First-principles data

Within r2SCAN, InAlP2 (P-4m2) with Sn on 3.12% of the Al sites (3.4×10²⁰ cm⁻³) (ordered alloy, periodic array of neutral dopants, at the undoped r2SCAN lattice, no spin-orbit coupling) (remark: not checked against measurements; its carriers are neither clearly free nor bound) is found to have a Sn contribution to the conduction band minimum of 1.6 % and an Ec(minority spin) − Ec(majority spin) of 0.006 eV.